Calculated properties

crystal  symmetry  system  theory  remark  result  experiment
Ag5NiSn2  Pmm2  -  vdW-DF2  -  volume 21.1 Å^3/atom  -
GeSi4C5  Cm  at 8 GPa  GFN1-xTB (tight binding)  -  CBM effective mass 0.41 m₀  -
FeGa2Te4  P-42m  -1% (001) biaxial strain  MACE-MPA-0 (machine-learned potential)  -  volume 31.0 Å^3/atom  -
Co3Pd  Imm2  -2% axial strain in the [100] direction  GGA-PBEsol  -  density of states within about 0.2 eV of the Fermi energy 0.901 states/eV per atom; mean Fermi speed 3.349 10⁵ m/s; spin polarization near the Fermi level -69.52 %; largest local magnetic moment (spin contribution) 1.735 μB; elastic strain energy 4.891 meV per atom; uniaxial stress σ (positive in tension) -6.789 GPa  -
Lu2PCl2Br  P2/m  -  PBE+D3(BJ)  -  density 4.865 g/cm3; mean nearest-neighbour (NN) spacing 2.583 Å; unit-cell edge length a 6.040 Å; b 4.373 Å; unit-cell edge length c 13.76 Å; lattice parameter β (conventional cell) 92.93 °  -
ZrSiO4  P21/c  -  MACE-MPA-0 (machine-learned potential)  -  formation energy from the elements -3.01 eV per atom  ZrSiO4 (zircon, I41/amd): formation enthalpy = -2031.5 kJ/mol (298 K)
TaW  Cmmm  -  GGA-PBE  -  transverse acoustic velocity vT in polycrystalline form 2.066 km/s; θD^el 269.1 K  -
CdZnW2O8  P2  -1.5% (010) biaxial strain  GGA-PBEsol  -  CBM effective mass 1.61 m₀  -
Sr3MgPtO6  R-3c  -  GLLB-SC  -  hole effective mass mh* harmonically averaged over directions 2.013 m₀  -
ordered Mg0.25Cd0.75O  P3m1  -  MACE-MPA-0 (machine-learned potential)  without LO-TO splitting  ω_max(Γ) 536 1/cm  -
InAlP2  F-43m  -  MACE-MPA-0+D3(BJ) (machine-learned potential)  -  formation energy from the elements -0.35 eV per atom  -
ordered GaSe0.5S0.5  R3m  sheared by +3.38% between the [1-100] and [0001] axes  PBE+D3(BJ)  -  hole effective mass mh* harmonically averaged over directions 0.308 m₀; elastic strain energy 0.954 meV per atom; shear stress τ 0.413 GPa  -